First-principles data

## silanol-terminated SiO2(101) in the α-cristobalite structure, αOH = 4.9 OH/nm² (single silanols only), reaction O-VCl3* + NH3 → O-VCl2(NH2)* + HCl (co-reactant's ligand exchange; following O-H* + VCl4 → O-VCl3* + HCl; the grafted V is bonded to one O and one OH of the surface), 1.63 nm² supercell
HSE06-D3(BJ)//r2SCAN+rVV10 with a ωB97M-V cluster correction results
remark: r2SCAN+rVV10 missed its lab check on barriers; a lower path may exist
activation energy from the adsorbed state: 1.85 eV
ΔE‡ measured from the infinitely separated reactants: 0.53 eV
reverse reaction barrier relative to the adsorbed product state: 0.26 eV
overall energy barrier including desorption (largest rise from any state to a later one): 1.85 eV